According to rev-vdW-DF2//r2SCAN+rVV10, the reaction N-H* + Ru(EtCp)(NC4H4) → N-Ru(EtCp)* + pyrrole (Ru(EtCp)(NC4H4) = (ethylcyclopentadienyl)(pyrrolyl)ruthenium) at a full inhibitor layer of acetic acid (bound by AcOH + NH2* → C2H3O2* + NH3; 4.3 per nm²) on a-Si₃N₄ with 4.3 NH₂/nm² and 4.3 NH/nm² (1.16 nm² cell) (remark: not checked against measurements; its edge-sharing tetrahedra may be unusually reactive; one patch of a glass that a learned potential made; the slab has a lower form) has a transition-state energy relative to the separated reactants of 1.53 eV, an activation energy Ea referenced to the adsorbed state of 2.28 eV, a ΔE‡ shift of the TS level by the inhibitor (inhibited − uninhibited, best site on each) of 1.22 eV, a reaction energy to the adsorbed products, relative to the separated reactants of 0.86 eV and a reaction energy to the fully separated products, referenced to the separated reactants of 1.85 eV.

At the HSE06-D3(BJ)//r2SCAN+rVV10 level, the reaction Mo(CO)6 → Mo(CO)5* + CO at a full inhibitor layer of butylamine (bound by BuNH2 + OH* → C4H10N* + H2O; 3.6 per nm²), less one molecule per cell, on amorphous Al2O3 with 7.2 OH per nm² (1.11 nm² cell) (remark: not checked against measurements; an unconfirmed saddle; one patch of a glass that a learned potential made; the slab has a lower form) shows a transition-state energy relative to the separated reactants of 0.42 eV and an activation energy Ea referenced to the adsorbed state of 1.13 eV.

At the r2SCAN+rVV10 level, the reaction Hf(NEtMe)4 → Hf(NEtMe)3* + NEtMe* (Hf(NEtMe)4 = tetrakis(ethylmethylamido)hafnium) at a full inhibitor layer of 3-hexyne (bound by hexyne → C6H9* + ½ H2; 3.2 per nm²), less one molecule per cell, on clean (0001) facet of Ru (1.57 nm² cell) (remark: not checked against measurements; a structure isn't fully relaxed; from a constrained structure, not a true saddle) shows a transition-state energy relative to the separated reactants of 1.46 eV, an activation energy Ea referenced to the adsorbed state of 2.23 eV and a ΔE‡ shift of the TS level by the inhibitor (inhibited − uninhibited, best site on each) of 4.55 eV.

At the HSE06-D3(BJ)//r2SCAN+rVV10 level, the reaction MoCl5 → MoCl4* + Cl* at a full inhibitor layer of aniline (bound by aniline + OH* → C6H6N* + H2O; 2.7 per nm²) on model native oxide of Mo: a-MoO₃, 4.1 OH nm⁻² (1.46 nm² cell) (remark: not checked against measurements; a structure isn't fully relaxed; from a constrained structure, not a true saddle; one patch of a glass that a learned potential made) shows a transition-state energy relative to the separated reactants of -1.03 eV, an activation energy Ea referenced to the adsorbed state of 0.22 eV and a ΔE‡ shift of the TS level by the inhibitor (inhibited − uninhibited, best site on each) of -0.61 eV.

According to r2SCAN+rVV10, the reaction Ru(tmm)(CO)3 → Ru(tmm)(CO)2* + CO* (Ru(tmm)(CO)3 = tricarbonyl(trimethylenemethane)ruthenium) at a full inhibitor layer of methanesulfonic acid (bound by MeSO3H → CH3SO3* + ½ H2; 5.4 per nm²), less one molecule per cell, on bare Cu(111) (1.48 nm² cell) (remark: not checked against measurements; from a constrained structure, not a true saddle; the inhibitors move aside, over an unknown barrier; the reference layer relaxed to a lower form) has a transition-state energy relative to the separated reactants of 1.33 eV, an activation energy Ea referenced to the adsorbed state of 1.96 eV and a ΔE‡ shift of the TS level by the inhibitor (inhibited − uninhibited, best site on each) of 2.09 eV.

According to r2SCAN+rVV10, the reaction Zn-O + H2O → Zn-OH + H-O of one molecule with one Zn-O bond in Zn₂SiO₄ glass (lowest found in a search over such bonds) (remark: barely checked against measurements; a learned potential made the glass; probably about 0.2 eV too low, to judge by coupled cluster on molecules; the search is unsure in glasses with a metal; the molecule may have easier ways to react; the attacked bond doesn't fully break) has an energy of the activated complex relative to the free gas and the bare glass of -0.83 eV.

According to r2SCAN on r2SCAN+rVV10 geometries, the reaction Al-O + NH3 → Al-NH2 + H-O of one molecule with one Al-O bond in HfAl₂O₅ glass (lowest found in a search over such bonds) (remark: barely checked against measurements; a learned potential made the glass; probably about 0.2 eV too low, to judge by coupled cluster on molecules; the search is unsure in glasses with a metal; includes a lasting rearrangement of the glass) has an energy of the activated complex relative to the free gas and the bare glass of 0.89 eV.

According to r2SCAN+rVV10, the reaction O-[C3H9Si]* + MoO2Cl2 → O-MoOCl2(O[C3H9Si])* at a full inhibitor layer of (diethylamino)trimethylsilane (bound by SiMe3(NEt2) + H* → SiC3H9* + C4H11N; 2.8 per nm²) on amorphous SiO₂ with 4.1 OH/nm² (1.45 nm² cell) (remark: not checked against measurements; one patch of a glass that a learned potential made; the slab has a lower form) has a transition-state energy relative to the separated reactants of 0.82 eV, an activation energy Ea referenced to the adsorbed state of 1.29 eV and a reaction energy to the adsorbed products, relative to the separated reactants of -0.33 eV.